First-principles data

Within r2SCAN+rVV10//rev-vdW-DF2, the reaction 1/2 [Al(N(CH3)2)3]2(g) + 1/3 [CuCl]3(g) → Cu(s) + Al(N(CH3)2)2Cl(g) + 1/2 HN(CH3)2(g) + 1/2 CH3NCH2(g) (remark: this method missed its lab check, putting depositions too far uphill) is found to have a ΔE_elec of reaction of 0.43 eV, a Gibbs free energy of reaction at 200 °C and 1 bar partial pressure of each gas of -0.65 eV, a Gibbs free energy of reaction at 300 °C and 1 bar partial pressure of each gas of -0.87 eV and a Gibbs free energy of reaction at 400 °C and 1 bar partial pressure of each gas of -1.08 eV.
Within LAK on r2SCAN geometries, a Ga atom (bonded to 5 O; 3.91 Å from the defect) at interstitial H (charge -1; as H on metal; nearest metals Ga at 1.6 Å, Ga at 2.1 Å, In at 2.9 Å, Ga at 3.0 Å and Ga at 3.0 Å) in amorphous In-Ga oxide (In:Ga = 1:5) (remark: such values missed their lab check; a learned potential made the glass; usually not the lowest form at this charge) is found to have a ⁷¹Ga quadrupole coupling constant (C_Q) of 13.5 MHz.
Within DD-r2SCAN, the V_Ga-O_N associate in alpha-gallium(III) nitride (overall spin moment 1 μB when the defect charge is +1, 2 μB when it is 0) (remark: the spin is unsure; may be a broken-symmetry spin state; the carrier's state changes on the way, so the curve is extrapolated; the carrier changes its orbital on the way; such barriers missed their lab check, and real ones can be far lower) is found to have an E_b (Marcus), electron capture, q = +1 of 1.56 eV.
Within HSE06 on r2SCAN geometries, an O atom (bonded to 3 In and 1 Ga; 3.31 Å from the defect) at an O vacancy (charge +2; the missing O was bonded to 2 In and 1 Ga; nearest metals In at 2.2 Å, In at 2.2 Å, Ga at 2.9 Å, In at 3.1 Å and Ga at 3.2 Å) in In-Ga-O in the amorphous phase (In:Ga at. ratio 2:1) (remark: such values missed their lab check; a learned potential made the glass; the sign means little, as η is near 1) is found to have an oxygen-17 quadrupolar coupling C_Q of -2.21 MHz.
wurtzite-type AlN with magnesium substituted on 8.33% and titanium on 8.33% of the cation sites (uniform switching path through layered-hexagonal, (0001) film, ε_biax = +2%, one quasirandom Al₄₀Mg₄Ti₄N₄₈ cell) was studied in r2SCAN+rVV10 (remark: not checked against measurements), where its ferroelectric switching barrier equals 182.8 meV per formula unit, its energy of the switched state referenced to the as-built state, dopants staying on the same sites equals 5.4 meV per formula unit and its P_s along c (ΔP/2) equals 118.4 μC/cm².
the gas-phase dissociative electron attachment e⁻ + ZrCl3(NMe2) → ZrCl3⁻ + NMe2 was studied in CCSD(T)//ωB97X-D3(BJ) (remark: not checked against measurements; a ground state's spin is unsure), where its thermochemical threshold at 0 K equals 2.53 eV.
Within rev-vdW-DF2, the band of the Al-O stretch of OH bonded to Al (mixed with the motion of the slab's own bonds; the higher in wavenumber of 2 such; one mode per cell) at the reacting site before the step O-H* + HfCl4 → O-HfCl3* + HCl on OH-terminated amorphous Al₂O₃ (7.2 OH nm⁻²) (cell covering 1.1 square nanometres) (remark: one small patch, and a learned potential made the glass; other bonds also changed, which the equation doesn't show) is found to have an average length of the bonds undergoing the stretching vibration of 1.730 Å.
the aqueous oxidation of the Si-Si bond of Si(BH3⁻)(SiH3)(OH)-SiH3 (a cluster model of silicon with boron) by peracetic acid (3 further explicit waters, etchant at 1 mol/L, one-step oxidation) was studied in PBE0-D3(BJ)/SMD//B3LYP-D4 (remark: this method missed its lab check), where its log10(k_Eyring/s⁻¹) per bond at 25 °C with 1 mol/L etchant equals -2.0.
the reaction Ni(acac)2(g) + SiH3Cl(g) → NiSi(s) + 2 Hacac(g) + HCl(g) (Hacac: acetylacetone (enol), acac: acetylacetonate) was studied in CCSD(T) with measured sublimation enthalpies and rev-vdW-DF2's formation energy of the solid, where its reaction enthalpy ΔH at T = 298 K equals -0.68 eV.
Within rev-vdW-DF2, the reaction Ir(C2H4)2(acac)* → Ir(CH3C(O)CC(CH3)O)(C2H4)2* + H* on Ir(211) precovered with 4.4 Al per nm² (1.82 nm² cell, acac: acetylacetonate) (remark: this method missed its lab check on clean surfaces' barriers; the barrier may be far too high, as the path may not begin at the reactant's lowest pose; the clean surface's value is doubtful) is found to have an E_TS(covered) − E_TS(clean), both relative to the gas phase of -0.67 eV.
Within PBEsol, Sr₅Ti₄O₁₃:Zr (Ruddlesden-Popper structure, 2 Zr in place of Ti per 2 f.u.) (lowest arrangement found, stress-free, space group Cc, the ideal Ruddlesden-Popper cell's axes a ≤ b, single domain at 0 K and fixed strain) (remark: the same calculation in r2SCAN+rVV10 missed its lab check; seems to include a switch that may be irreversible; the cell is polar, so this may be a frozen ferroelectric's response) is found to have a dielectric constant along b between fields of ±1 MV/cm of 189, a P_ind along b (E = 1 MV/cm, stiffer sense) of 11.92 μC/cm², a dielectric energy density at 1 MV/cm applied in the less easily polarised sense of the b axis of 5.02 J/cm³, a field-induced polarization at 1 MV/cm along b in the softer sense of 21.42 μC/cm² and a stored energy density ∫E dP from 0 to 1 MV/cm along b, on the softer side of the P–E curve of 6.31 J/cm³.
The etch step *Sn + *OH + HCl(g) → *Sn-Cl + H2O(g) (HCl turning OH into H2O; once the site has reacted with 1 HCl) on clean rutile-type SnO₂(110) (computational cell spanning 1.29 nm² in the surface plane) was studied in RPBE//r2SCAN+rVV10 (remark: not checked against measurements; a better way to the gas may need less; no saddle was found; sensitive to the slab's thickness), where its effective barrier (largest energy rise from an earlier to a later state along the pathway, including desorption) equals 1.38 eV.